Calculated properties

[PBEsol] Ti3RuZn2, (101) film, about 9 Å thick ({310} on the underlying cubic axes), with Nb for the outermost Ti: vacuum work function = 4.16 eV
[PBEsol] (101) Ir₂Sc₃Sn surface [#123], 9.0 Å thick layer: vacuum work function = 3.68 eV
[r²SCAN+D3(BJ)] Mo₂SeTe₃ [#6], nanosheet, 3 monolayers (remark: doubtful): vacuum work function = 4.52 eV
[r2SCAN] (112̄0) Au₂NiSb₆ surface [#162], 13.6 Å thick layer: vacuum work function = 4.72 eV